Simulation summary

[r2SCAN+rVV10] SnPtS3 in Pnma, no. 62: volume-specific absorption cross-section σ_abs/V of a small sphere in H₂O (400–700 nm) = 9.3 μm²/μm³, volume-specific absorption cross-section σ_abs/V of a small sphere in H₂O (700–1350 nm) = 3.2 μm²/μm³
[r²SCAN] Mo2Ta5Ti5 in C2/m, no. 12: volume-specific absorption cross-section σ_abs/V of a small sphere in H₂O (400–700 nm) = 15 μm²/μm³, volume-specific absorption cross-section σ_abs/V of a small sphere in H₂O (700–1350 nm) = 4.2 μm²/μm³
[r²SCAN] Au3CuBa4 in Pmm2, no. 25: volume-specific absorption cross-section σ_abs/V of a small sphere in H₂O (400–700 nm) = 34 μm²/μm³, volume-specific absorption cross-section σ_abs/V of a small sphere in H₂O (700–1350 nm) = 8.7 μm²/μm³
[r²SCAN] AuIrY2C in P4/mmm, no. 123: volume-specific absorption cross-section σ_abs/V of a small sphere in H₂O (400–700 nm) = 18 μm²/μm³, volume-specific absorption cross-section σ_abs/V of a small sphere in H₂O (700–1350 nm) = 7.6 μm²/μm³
[r²SCAN] AuYBaSi3 in Fmmm, no. 69: volume-specific absorption cross-section σ_abs/V of a small sphere in H₂O (400–700 nm) = 13 μm²/μm³, volume-specific absorption cross-section σ_abs/V of a small sphere in H₂O (700–1350 nm) = 5.6 μm²/μm³
[r²SCAN] Y6C2OS3 in C2/m, no. 12: volume-specific absorption cross-section σ_abs/V of a small sphere in H₂O (400–700 nm) = 14 μm²/μm³, volume-specific absorption cross-section σ_abs/V of a small sphere in H₂O (700–1350 nm) = 23 μm²/μm³
[r²SCAN] YGa6Al in P4/mmm: volume-specific absorption cross-section σ_abs/V of a small sphere in H₂O (400–700 nm) = 5.6 μm²/μm³, volume-specific absorption cross-section σ_abs/V of a small sphere in H₂O (700–1350 nm) = 1.7 μm²/μm³
[r²SCAN] Pd3IrMg4 in P4/mmm, no. 123: volume-specific absorption cross-section σ_abs/V of a small sphere in H₂O (400–700 nm) = 25 μm²/μm³, volume-specific absorption cross-section σ_abs/V of a small sphere in H₂O (700–1350 nm) = 4.4 μm²/μm³
[r²SCAN] Rh3ZrMg2 in P-3m1, no. 164: volume-specific absorption cross-section σ_abs/V of a small sphere in H₂O (400–700 nm) = 17 μm²/μm³, volume-specific absorption cross-section σ_abs/V of a small sphere in H₂O (700–1350 nm) = 5.2 μm²/μm³
[r²SCAN] Ti2NiS4 in Cm, no. 8: volume-specific absorption cross-section σ_abs/V of a small sphere in H₂O (400–700 nm) = 13 μm²/μm³, volume-specific absorption cross-section σ_abs/V of a small sphere in H₂O (700–1350 nm) = 5.7 μm²/μm³
[r²SCAN] CrNbB4 in P6/mmm, no. 191: volume-specific absorption cross-section σ_abs/V of a small sphere in H₂O (400–700 nm) = 14 μm²/μm³, volume-specific absorption cross-section σ_abs/V of a small sphere in H₂O (700–1350 nm) = 3.9 μm²/μm³
[r²SCAN] Y3Pt2 in P4/mbm: volume-specific absorption cross-section σ_abs/V of a small sphere in H₂O (400–700 nm) = 22 μm²/μm³, volume-specific absorption cross-section σ_abs/V of a small sphere in H₂O (700–1350 nm) = 5.0 μm²/μm³
[r²SCAN] antiperovskite AlSc3N: volume-specific absorption cross-section σ_abs/V of a small sphere in H₂O (400–700 nm) = 13 μm²/μm³, volume-specific absorption cross-section σ_abs/V of a small sphere in H₂O (700–1350 nm) = 2.4 μm²/μm³
[r2SCAN+rVV10] AuY4AsTe2 in P2/m, no. 10: volume-specific absorption cross-section σ_abs/V of a small sphere in H₂O (400–700 nm) = 13 μm²/μm³, volume-specific absorption cross-section σ_abs/V of a small sphere in H₂O (700–1350 nm) = 15 μm²/μm³
[r²SCAN] BiRh4Mg3 in R-3m, no. 166: volume-specific absorption cross-section σ_abs/V of a small sphere in H₂O (400–700 nm) = 19 μm²/μm³, volume-specific absorption cross-section σ_abs/V of a small sphere in H₂O (700–1350 nm) = 5.1 μm²/μm³
[r²SCAN] Ni21W2B6 in Fm-3m, no. 225: volume-specific absorption cross-section σ_abs/V of a small sphere in H₂O (400–700 nm) = 14 μm²/μm³, volume-specific absorption cross-section σ_abs/V of a small sphere in H₂O (700–1350 nm) = 4.3 μm²/μm³
[r²SCAN] Sn4Au2Pt in C2/m, no. 12: volume-specific absorption cross-section σ_abs/V of a small sphere in H₂O (400–700 nm) = 12 μm²/μm³, volume-specific absorption cross-section σ_abs/V of a small sphere in H₂O (700–1350 nm) = 3.9 μm²/μm³
[r²SCAN] ZrPd3Au2 in Cmmm: volume-specific absorption cross-section σ_abs/V of a small sphere in H₂O (400–700 nm) = 11 μm²/μm³, volume-specific absorption cross-section σ_abs/V of a small sphere in H₂O (700–1350 nm) = 4.1 μm²/μm³
[r²SCAN] GaRh4HfMg2 in P4/mmm, no. 123: volume-specific absorption cross-section σ_abs/V of a small sphere in H₂O (400–700 nm) = 16 μm²/μm³, volume-specific absorption cross-section σ_abs/V of a small sphere in H₂O (700–1350 nm) = 5.5 μm²/μm³
[r²SCAN] Zr2MoRu5B2 in P4/mbm: volume-specific absorption cross-section σ_abs/V of a small sphere in H₂O (400–700 nm) = 7.1 μm²/μm³, volume-specific absorption cross-section σ_abs/V of a small sphere in H₂O (700–1350 nm) = 1.8 μm²/μm³
[r²SCAN] Sc2NiCu in Fm-3m: volume-specific absorption cross-section σ_abs/V of a small sphere in H₂O (400–700 nm) = 23 μm²/μm³, volume-specific absorption cross-section σ_abs/V of a small sphere in H₂O (700–1350 nm) = 11 μm²/μm³
[r²SCAN] LaAuPb in P63/mmc: volume-specific absorption cross-section σ_abs/V of a small sphere in H₂O (400–700 nm) = 17 μm²/μm³, volume-specific absorption cross-section σ_abs/V of a small sphere in H₂O (700–1350 nm) = 5.3 μm²/μm³
[r²SCAN] Cu2SeS in P-4m2, no. 115: volume-specific absorption cross-section σ_abs/V of a small sphere in H₂O (400–700 nm) = 61 μm²/μm³, volume-specific absorption cross-section σ_abs/V of a small sphere in H₂O (700–1350 nm) = 3.2 μm²/μm³
[r²SCAN] δ-Ni2Al3 in P-3m1: volume-specific absorption cross-section σ_abs/V of a small sphere in H₂O (400–700 nm) = 16 μm²/μm³, volume-specific absorption cross-section σ_abs/V of a small sphere in H₂O (700–1350 nm) = 8.3 μm²/μm³
[r2SCAN+U] ScMnSr2O6 in Fm-3m, no. 225: volume-specific absorption cross-section σ_abs/V of a small sphere in H₂O (400–700 nm) = 0.60 μm²/μm³, volume-specific absorption cross-section σ_abs/V of a small sphere in H₂O (700–1350 nm) = 8.9 μm²/μm³
[r²SCAN] Pt2HfSc2 in P4/mbm, no. 127: volume-specific absorption cross-section σ_abs/V of a small sphere in H₂O (400–700 nm) = 19 μm²/μm³, volume-specific absorption cross-section σ_abs/V of a small sphere in H₂O (700–1350 nm) = 4.3 μm²/μm³
[r²SCAN] quaternary Heusler AlCoFeTa: volume-specific absorption cross-section σ_abs/V of a small sphere in H₂O (400–700 nm) = 7.8 μm²/μm³, volume-specific absorption cross-section σ_abs/V of a small sphere in H₂O (700–1350 nm) = 4.7 μm²/μm³
[r²SCAN] Zn3Pd2Hf in P6/mmm, no. 191: volume-specific absorption cross-section σ_abs/V of a small sphere in H₂O (400–700 nm) = 20 μm²/μm³, volume-specific absorption cross-section σ_abs/V of a small sphere in H₂O (700–1350 nm) = 5.2 μm²/μm³
[r²SCAN] Rh4WTi5 in P4/mmm, no. 123: volume-specific absorption cross-section σ_abs/V of a small sphere in H₂O (400–700 nm) = 12 μm²/μm³, volume-specific absorption cross-section σ_abs/V of a small sphere in H₂O (700–1350 nm) = 4.8 μm²/μm³
[r²SCAN] CrRh2O6 in P42/mnm: volume-specific absorption cross-section σ_abs/V of a small sphere in H₂O (400–700 nm) = 9.4 μm²/μm³, volume-specific absorption cross-section σ_abs/V of a small sphere in H₂O (700–1350 nm) = 12 μm²/μm³
[r²SCAN] SrSc4Cu5 in P4/mmm: volume-specific absorption cross-section σ_abs/V of a small sphere in H₂O (400–700 nm) = 27 μm²/μm³, volume-specific absorption cross-section σ_abs/V of a small sphere in H₂O (700–1350 nm) = 9.2 μm²/μm³
[r²SCAN] PdNiS2 in P-4m2, no. 115: volume-specific absorption cross-section σ_abs/V of a small sphere in H₂O (400–700 nm) = 13 μm²/μm³, volume-specific absorption cross-section σ_abs/V of a small sphere in H₂O (700–1350 nm) = 2.2 μm²/μm³